Calculations on rhombohedral PbBrI (space group No. 166) (biaxially strained by -1% in the (0001) plane) with LDA (remark: without LO-TO splitting) yield a highest zone-center phonon frequency of 144 cm-1. With r²SCAN, we obtain for tetragonal RuCo₂NiSi₈ (space group No. 123) (biaxially strained by +2% in the (001) plane) (remark: doubtful) an energy relative to the unstrained cell of 3.962 meV/atom. Calculations on tetragonal BaPt₂Au₄ (space group No. 139) with HSE06 yield a formation energy of -0.35 eV/atom. With PBEsol+SOC, we obtain for rhombohedral VS₂ (vanadium(IV) sulfide) (space group No. 166) (biaxially strained by +0.8% in the (0001) plane) a net magnetic moment of 0.11 μB/atom. Calculations on trigonal Ge₂Si₃C₃ (space group No. 156) (shear strain of +4.5% between the [11-20] and [1-100] directions) with HSE06 yield a calculated band gap of 0.00 eV. Calculations on monoclinic Pd₄AuIn (space group No. 12) (at 3 GPa) with r²SCAN+SOC yield a calculated band gap of 0.00 eV. Calculations on trigonal TiWS₂Te₂ (space group No. 156) with rev-vdW-DF2 yield a density of states within about 0.2 eV of the Fermi level of 0.415 states/eV per atom. Calculations on orthorhombic InAl₃P₃Sb (space group No. 25) (biaxially strained by +1.5% in the (001) plane) with r²SCAN+rVV10 yield an energy relative to the unstrained cell of 3.575 meV/atom and a mean in-plane stress, positive in tension of 1.606 GPa. Calculations on cubic ZrAuCuAl (space group No. 216) with SOGGA11 yield a volume of 17.0 Å³/atom. With LDA, we obtain for hexagonal Ta₅WN₆ (space group No. 174) (remark: doubtful: it includes the strain energy of another functional's geometry) a formation energy of -1.41 eV/atom. With LDA, we obtain for NiSn2 (space group Fm-3m) (remark: doubtful: it includes the strain energy of another functional's geometry) a formation energy of -0.22 eV/atom. With HSE06, we obtain for W3MoTe8 (space group P-6m2) a calculated smallest direct gap of 1.245 eV. Calculations on orthorhombic Pt₂Pd₂Hg (space group No. 71) with GGA-PBEsol yield a bulk modulus of 208 GPa. Calculations on monoclinic Ca₂SnF₈ (space group No. 12) (shear strain of +2.25% between the [010] and [001] directions) with GGA-PBEsol yield a lowest optical phonon at the zone centre (negative if imaginary) of 101.9 cm⁻¹, a mean electronic relative permittivity of 2.299 and a long-wavelength refractive index (mean over directions) of 1.516. Calculations on rhombohedral YNbN₂ (space group No. 166) with HSE12s+SOC yield a calculated band gap of 0.00 eV. Calculations on trigonal CdZrSeO₆ (space group No. 149) with LDA yield a formation energy of -1.76 eV/atom. Calculations on monoclinic ZnN₆ (space group No. 14) (uniaxial strain ε = +0.75% along [010]) with r²SCAN+D3(BJ) (remark: without LO-TO splitting) yield a highest zone-center phonon frequency of 2281 cm-1. Calculations on tetragonal YNbO4 (space group I41/a) (+1.6% biaxial strain in the (001) plane) with r²SCAN yield an energy relative to the unstrained cell of 6.509 meV/atom and a mean in-plane stress, positive in tension of 5.096 GPa. Calculations on rhombohedral NaAlHf₂O₆ (space group No. 146) with r²SCAN+rVV10 yield a formation energy of -3.37 eV/atom. Calculations on HgMg3SeTe3 (space group P3m1) with HSE06 (remark: without LO-TO splitting) yield a highest zone-center phonon frequency of 298 cm-1. With WC, we obtain for tetragonal TaAu (space group No. 123) a density of states within about 0.2 eV of the Fermi level of 0.699 states/eV per atom and a mean Fermi velocity of 6.135 10⁵ m/s. Calculations on cubic CrFeCoSn (space group No. 216) with r²SCAN (remark: doubtful: the cells may be in different spin or electronic states, so their differences needn't come from the stated change) yield a net magnetic moment of 1.99 μB/atom. Calculations on LaY3Pd4O10 (space group Pm) with GGA-PBEsol yield a volume of 12.6 Å³/atom. With r²SCAN, we obtain for Mg5TiAl2 (space group C222) a volume of 19.8 Å³/atom.